Calculated properties

Ga2AlAsSb2 (Cm), Ge substituting for Al, 1 in 6 by r²SCAN (remark: doubtful: the k-mesh, or the interpolation on it, may be too coarse) → volumetric strain based on volume per atom 0.893 %
Al<sub>3</sub>Ga<sub>2</sub>InP<sub>6</sub> (P3m1), Vac<sub>P</sub><sup>0</sup> (next to 3 Al and 1 Ga), cell size N<sub>atoms</sub> = 48 by HSE → theoretical energy separation between the highest filled and lowest empty states 0.000 eV
PNO (P3<sub>2</sub>), As<sub>P</sub>, sublattice concentration 1/18 by r²SCAN (remark: doubtful: the cell isn't fully relaxed) → substitution energy 3.37 eV
Nb<sub>2</sub>Ti<sub>3</sub>CN<sub>4</sub> (I4mm), Vac<sub>Nb</sub><sup>0</sup> (next to 4 C and 2 N), cell size N<sub>atoms</sub> = 50 by r²SCAN → avg. 1NN radial relaxation around the defect (+ outward, − inward) 0.010 Å, largest displacement of a host atom 0.113 Å
TlHgCl (P4/nmm), (1 0 0)-oriented surface, 4.4 Å thick by HSE12 → valence band maximum below the vacuum level 6.16 eV
Ni<sub>2</sub>FeRhO<sub>6</sub> (R3), Fe<sub>Rh</sub><sup>0</sup>, cell size N<sub>atoms</sub> = 40 by PBEsol+DMFT → maximum long-time d-shell magnetic moment in the paramagnetic phase 4.509 μ_B, instantaneous d-shell moment (maximum over sites) 4.570 μ_B
W4S6TeSe (Pm) by r²SCAN+D3(BJ) → volumetric mass density 8.181 g cm⁻³, average nearest-neighbor distance ⟨d<sub>NN</sub>⟩ 2.444 Å, a-axis lattice constant 5.584 Å, lattice parameter b 3.228 Å, length of lattice vector c 12.90 Å, lattice parameter β (conventional cell) 98.27 deg
Zn<sub>6</sub>Pd<sub>5</sub> (C2/m), (1 1 0)-oriented surface, 10.5 Å thick by HISS → vacuum work function 4.07 eV
TiCs<sub>2</sub>Br<sub>5</sub>I (I4mm), (1 0 0)-oriented surface, 7.7 Å thick by LDA → conduction band minimum below the vacuum level 4.97 eV
Cu<sub>2</sub>GeO<sub>3</sub> (Cc) by r²SCAN → ΔE<sub>f</sub> -0.98 eV per atom
ScLuY<sub>2</sub>O<sub>6</sub> (P2<sub>1</sub>/c) by r²SCAN+D3(BJ)-ATM → ΔE<sub>f</sub> -3.87 eV per atom
Sn<sub>2</sub>TaS<sub>3</sub>Se<sub>3</sub> (P3m1), Te<sub>Se</sub> (site 1 of 3), sublattice concentration 1/12 by rVV10 → substitution energy 0.73 eV